First-principles data

Formula; Symmetry; Theory; Density [g/cm³]; Energy above competing phases [meV/atom]; Cohesive energy [eV/atom]
MgHfAs2; P3m1; DFT-r2SCAN; 6.32; 119; 4.30